Calculated properties

Calculations on hexagonal Al$_{9}$Ni$_{2}$Sr in P6/mmm with r²SCAN yield a root-mean-square displacement of strontium along the c axis at 298 K of 0.094 Å, a Sr RMS displacement ⊥ c at 298 K of 0.130 Å, a root-mean-square displacement of nickel along the c axis at 298 K of 0.072 Å, a Ni RMS displacement ⊥ c at 298 K of 0.068 Å, a root-mean-square displacement of aluminum along the c axis at 298 K of 0.086 Å and an Al RMS displacement ⊥ c at 298 K of 0.093 Å. Calculations on Mn2(HPO3)F2 in Pnma (at 300 K) with r²SCAN+U yield a phonon frequency at which cumulative κ$_{lat}$ reaches 50% of the total of 56 1/cm and a phonon frequency at which cumulative κ$_{lat}$ reaches 90% of the total of 163 1/cm. Calculations on orthorhombic Cd$_{3}$MgTe$_{4}$ in Amm2 with r²SCAN+rVV10 yield a pressure shift rate of the highest-frequency vibrational mode of 9.1 cm-1/GPa, a mode Grüneisen parameter γ of the highest optical phonon of 1.49, a minimum mode Grüneisen parameter for frequencies at or above 50 cm-1 of 0.5 and a bulk modulus of elasticity of 42 GPa. Calculations on orthorhombic CuHoS$_{2}$ in Pnma (at T = 300 K) with r²SCAN yield an ω at 50% κ$_{ph}$ accumulation (100 nm grains) of 45 1/cm and an ω at 90% κ$_{ph}$ accumulation (100 nm grains) of 123 1/cm. With HSE06 with spin–orbit coupling, we obtain for holes in monoclinic PtTa$_{2}$Se$_{7}$ in C2/m a thermopower at 900 K for a doping level of 1e+18 cm⁻³ of -18 uV/K, a thermopower at 900 K for a doping level of 1e+19 cm⁻³ of -17 uV/K, a thermopower at 900 K for a doping level of 1e+20 cm⁻³ of -11 uV/K and a thermopower at 900 K for a doping level of 1e+21 cm⁻³ of 53 uV/K. With r²SCAN, we obtain for rhombohedral ZnCd$_{4}$S$_{5}$ in R3m a pressure shift rate of the highest-frequency vibrational mode of 6.5 cm-1/GPa, a mode Grüneisen parameter γ of the highest optical phonon of 1.24, a minimum mode Grüneisen parameter for frequencies at or above 50 cm-1 of -1.2 and a bulk modulus of elasticity of 63 GPa. Calculations on orthorhombic MgCa$_{2}$S$_{3}$ in Immm with r²SCAN yield an ion-clamped dielectric constant of 4.74, an ionic contribution to the dielectric constant of 16.3, a refractive index (RI) of 2.18, a birefringence of 0.005, a sub-gap reflectivity R of 0.137 and an electronic polarizability α$_{e}$ of 16.9 Å³ per formula unit. With HSE06 with spin–orbit coupling, we obtain for monoclinic La$_{3}$SbO$_{3}$ in C2/m an intrinsic electron or hole concentration at 600 K of 8.3e+14 cm⁻³ and an intrinsic electron or hole concentration at 900 K of 1.1e+17 cm⁻³. Calculations on MgAl2Si2 in P-3m1 with r²SCAN yield a ρ$_{a}$(300 K) of 79 uOhm cm and a resistivity parallel to c at 300 K of 62 uOhm cm. With r²SCAN+rVV10, we obtain for tetragonal AuCsO in I4/mmm a c$_{V}$(298 K) of 0.193 J g⁻¹ K⁻¹. Calculations on cubic Zr$_{3}$MgN in Pm$\bar{3}$m with r²SCAN yield a maximum phonon frequency of 517 1/cm, a mean phonon frequency of 238 1/cm, a Debye temperature from the mean phonon frequency of 456 K, a width of the largest phonon bandgap of 212 1/cm, a zero-point vibrational energy of 44.2 meV per atom and a c$_{V}$(298 K) of 0.350 J g⁻¹ K⁻¹. With r²SCAN with spin–orbit coupling, we obtain for electrons in defect chalcopyrite magnesium gallium selenide a thermopower at 300 K for a doping level of 1e+18 cm⁻³ of -299 uV/K, a thermopower at 300 K for a doping level of 1e+19 cm⁻³ of -125 uV/K and a thermopower at 300 K for a doping level of 1e+20 cm⁻³ of -34 uV/K.